Computed values

We ran r2SCAN with HSE06 band edges on Li on Mg's site in olivine-type Mg2SiS4 (space group Pnma) (site 4c at 0.23 0.25 0.49) and found that its 300 K emission peak width (FWHM) for capture of a CBM electron by the 0 charge state is 0.42 eV.
When the (1 1 0) surface of spinel ZnGa2O4 (half a plane of O termination above half a plane of Ga, half a plane of O and ZnGaO2, from the bulk band edges) is calculated with HSE06, the electron affinity (EA) is 4.11 eV.
When the Mg self-interstitial in MgGaF5 (space group C2221) is calculated with r2SCAN with HSE06 band edges (remark: further charges may be stable), the (2+/1+) charge transition level above the VBM is 5.62 eV and the (2+/1+) charge transition level below the CBM is 2.72 eV.
When a complex of a Ga dopant on an Al site and an Y dopant on an Al site in AlN is calculated with HSE06 (remark: at or just beyond a band edge in HSE06), the (0/1-) charge transition level above the VBM is 5.85 eV and the (0/1-) charge transition level below the CBM is -0.25 eV.